Calculated properties

## V_O defect in a stack of m-HfO2(010) sandwiched between TiN(001) electrodes, with added O at an areal density of 3.7 nm⁻², 2.0 Å from the electrode's outer plane at interface 1, at a site bonded to 2 Hf + 1 Ti, 9.4×10¹³ per cm²
LAK results
remark: one site in one model; only metastable here
number of Bader electrons that the electrode gains from the defect: 0.96

## anatase (titanium dioxide), Mn_Ti, in its lowest form at each charge
r²SCAN results
remark: the supercell may bias an open shell's anisotropy; not checked against measurements
slope of the formation energy with tensile biaxial strain in the (001) plane (charge -1, Fermi level at the valence band top): -122 meV/%
slope of the formation energy with tensile strain under uniaxial stress along [100] (charge -1, Fermi level at the valence band top): -49 meV/%

## a-In-Zn-O (cation ratio In:Zn = 2:1), O atom (bonded to 3 In; 3.88 Å from the defect) at an O vacancy holding one H (charge -1; as H on metal; the missing O was bonded to 3 In; nearest metals In at 2.0 Å, In at 2.0 Å, In at 2.2 Å, In at 3.3 Å and In at 3.8 Å)
r²SCAN results
remark: not checked against measurements; a learned potential made the glass; the structure isn't a minimum in HSE06; it may ionize in a larger cell; metals trap two of the electrons, and in HSE06 such forms are almost never as stable as charge +1; includes a lasting rearrangement of the glass; without the cell's charged background, about 0.2 eV higher per unit of positive charge; with the core hole its sign may differ
initial-state O 1s binding-energy shift (relative to its element's mean in the defect-free film): -0.26 eV
initial-state O 1s binding-energy shift (relative to the same atom without the defect): 0.16 eV

## wurtzite ZnO with Ca on 25% of the cation sites, (0001) film at 0% biaxial strain, one quasi-random Zn36Ca12O48 cell
r²SCAN+rVV10 results
remark: not checked against measurements
static permittivity perpendicular to c (at fixed strain): 8.33
static permittivity along c (at fixed strain): 10.34